Computed values

DFT (PBEsol) gives GeGaInTe4 (I-4m2) a cell volume per atom of 28 Å³ per atom. DFT (PBEsol) predicts that w-BN (P6_3mc) has a unit-cell parameter a of 2.542 Å, a cell parameter along the c axis of 4.205 Å, a density of 3.501 g cm⁻³ and a mean nearest-neighbour distance of 1.560 Å. Measurements on it find a = 2.55 Å (wurtzite, 300 K) and a density of 3.487 g/cm³ (wurtzite). DFT (r2SCAN) gives Ta2S5 (C2/m) (remark: doubtful: the gap is so narrow that the bands may be crossed or inverted) a calculated minimum direct energy gap of 0.380 eV. rSCAN gives Al4PSb3 (Cmmm) a near-Fermi-level density of states (DOS, window half-width ≈ 0.2 eV) of 0.460 states/eV per atom. RPBE gives CuGeO2 (P4/nmm) a near-Fermi-level density of states (DOS, window half-width ≈ 0.2 eV) of 0.271 states/eV per atom. DFT (PBE) predicts that Hf4CN3 (Pmmm) has a longest Hf bond length in the first coordination shell of 2.307 Å. PBE+D3(BJ) predicts that WMoS2Se2 (Pm) (-4.5% biaxial strain in the (001) plane) has a reciprocal of the direction-averaged inverse hole effective mass of 1.127 mₑ, an energy relative to the unstrained structure of 66.50 meV/atom and an avg. in-plane stress (+ = tension) of -13.67 GPa. SevenNet-l3i5 (machine-learned potential) predicts that Ta2Cu (P4/mmm) (remark: doubtful: it relaxed to a cell whose proportions differ from the given one's by over 8%) has a frequency of the lowest Γ-point optical mode (negative values denote imaginary frequencies) of 40.50 cm⁻¹. PW91 predicts that Nb2CN (P-3m1) (P-3m1-type order, 25% pairs of dissimilar atoms) has a near-Fermi-level density of states (DOS, window half-width ≈ 0.4 eV) of 0.399 states/eV per atom. DFT (PBEsol) gives Ga2AlPAs2 (Imm2) a cell volume per atom of 22 Å³ per atom. PET-OMat-S (machine-learned potential) gives NbSiC2 (P3m1) a c44 of 21.02 GPa and a Poisson's ratio (Voigt–Reuss–Hill average) of 0.358. Vashishta (force field) gives 27R-SiC (R3m) (+0.8% [11-20] uniaxial strain) an energy relative to the unstrained structure of 0.681 meV/atom and a uniaxial tensile stress (negative in compression) of 2.624 GPa.